With ωB97M-V//ωB97X-D3(BJ), we obtain for the gas-phase dissociation Zr(NH2)2(NMe2)2⁺ → Zr(NH2)(NMe2)2 + NH2⁺ (remark: not checked against measurements) an energy of dissociation at 0 K of 8.42 eV.
Calculations on the gas-phase dissociation Hf(NMe2)(OEt)⁺ → Hf(NMe2)⁺ + OEt with ωB97M-V//ωB97X-D3(BJ) (remark: not checked against measurements; a structure keeps a stray imaginary mode) yield an energy of dissociation at 0 K of 5.00 eV.
With ωB97M-V//ωB97X-D3(BJ), we obtain for the gas-phase dissociation TiCp(NMe2)3⁺ → Ti(NMe2)3 + Cp⁺ (remark: not checked against measurements) an energy of dissociation at 0 K of 5.04 eV.
With ωB97M-V//ωB97X-D3(BJ), we obtain for the gas-phase dissociation Ge(OH)(hfac)⁺ → Ge(OH) + hfac⁺ (rearranged) (hfac: hexafluoroacetylacetonato) (remark: not checked against measurements) an energy of dissociation at 0 K of 5.05 eV.
Calculations on the gas-phase dissociation CoMe2⁻ → CoMe⁻ + CH3 with ωB97M-V//ωB97X-D3(BJ) (remark: not checked against measurements; a ground state's spin is unsure) yield an energy of dissociation at 0 K of 2.99 eV.
Calculations on the gas-phase dissociation SiMeEt⁺ → SiEt⁺ + CH3 with ωB97M-V//ωB97X-D3(BJ) (remark: not checked against measurements) yield an energy of dissociation at 0 K of 2.17 eV.
With ωB97M-V//ωB97X-D3(BJ), we obtain for the dissociation of Co(O2CH)2⁺ into Co(O2CH)⁺ and O2CH in the gas phase (remark: not checked against measurements) an energy of dissociation at 0 K of 2.87 eV.
With ωB97M-V//ωB97X-D3(BJ), we obtain for the gas-phase dissociation ScHEt2⁺ → ScEt2⁺ (rearranged) + H (remark: not checked against measurements) an energy of dissociation at 0 K of 0.95 eV.
Calculations on the gas-phase dissociation SnMe3(NCO)⁻ → SnMe2(NCO) + CH3⁻ with ωB97M-V//ωB97X-D3(BJ) (remark: not checked against measurements) yield an energy of dissociation at 0 K of 3.06 eV.
Calculations on TeCl(NCO)⁺ → NCO⁺ + TeCl (gas phase) with ωB97M-V//ωB97X-D3(BJ) (remark: not checked against measurements) yield an energy of dissociation at 0 K of 5.44 eV.
Calculations on the gas-phase dissociation HfEtCl3⁻ → HfEtCl2⁻ + Cl with ωB97M-V//ωB97X-D3(BJ) (remark: not checked against measurements) yield an energy of dissociation at 0 K of 5.18 eV.
With ωB97M-V//ωB97X-D3(BJ), we obtain for the unimolecular decomposition of the free GeH3(OH) cation to H + GeH2(OH)⁺ (remark: not checked against measurements) an energy of dissociation at 0 K of 0.34 eV.
Calculations on gas-phase fragmentation of the NiH2⁻ anion to NiH⁻ and atomic hydrogen with ωB97M-V//ωB97X-D3(BJ) (remark: not checked against measurements; a ground state's spin is unsure) yield an energy of dissociation at 0 K of 3.42 eV.
With ωB97M-V//ωB97X-D3(BJ), we obtain for the gas-phase dissociation CH2NH2⁺ → NH2CH + H⁺ (parent molecule: aminomethyl radical) (remark: not checked against measurements) an energy of dissociation at 0 K of 10.28 eV.
With ωB97M-V//ωB97X-D3(BJ), we obtain for gas-phase fragmentation of the SnFI3⁻ anion to SnFI2⁻ and atomic iodine (remark: not checked against measurements) an energy of dissociation at 0 K of 1.03 eV.
With ωB97M-V//ωB97X-D3(BJ), we obtain for the gas-phase dissociation ZrCp(OH)2⁺ → ZrCp(OH) + OH⁺ (remark: not checked against measurements) an energy of dissociation at 0 K of 12.57 eV.
With ωB97M-V//ωB97X-D3(BJ), we obtain for the separation of Ni(PF3)⁺ into Ni⁺ and PF3 fragments in vacuum (remark: not checked against measurements; unsure, as CCSD(T) disagrees; the double hybrid and the other functionals disagree) an energy of dissociation at 0 K of 1.63 eV.
Calculations on the gas-phase dissociation InMe(NMe2)⁺ → InMe⁺ + NMe2 with ωB97M-V//ωB97X-D3(BJ) (remark: not checked against measurements) yield an energy of dissociation at 0 K of 2.33 eV.
Calculations on the gas-phase dissociation Al(SiH3)3⁻ → Al(SiH3)2 + SiH3⁻ with ωB97M-V//ωB97X-D3(BJ) (remark: not checked against measurements) yield an energy of dissociation at 0 K of 2.90 eV.
With ωB97M-V//ωB97X-D3(BJ), we obtain for the gas-phase dissociation SO(OH)⁺ → S(OH) + O⁺ (remark: not checked against measurements; unsure, as CCSD(T) disagrees) an energy of dissociation at 0 K of 9.99 eV.
With ωB97M-V//ωB97X-D3(BJ), we obtain for the gas-phase dissociation AuMe⁻ → Au + CH3⁻ (remark: not checked against measurements) an energy of dissociation at 0 K of 3.02 eV.
Calculations on the gas-phase dissociation Hf(NMe2)(OMe)⁺ → Hf(NMe2) + OCH3⁺ (rearranged) with ωB97M-V//ωB97X-D3(BJ) (remark: not checked against measurements) yield an energy of dissociation at 0 K of 6.24 eV.
Calculations on the gas-phase dissociation Ir(hfac)(CO)⁺ → Ir(hfac) + CO⁺ (hfac: hexafluoroacetylacetonato) with ωB97M-V//ωB97X-D3(BJ) (remark: not checked against measurements) yield an energy of dissociation at 0 K of 8.81 eV.
Calculations on the unimolecular decomposition of gaseous Ga(NCO)⁺ to NCO⁺ and atomic gallium with ωB97M-V//ωB97X-D3(BJ) (remark: not checked against measurements) yield an energy of dissociation at 0 K of 6.40 eV.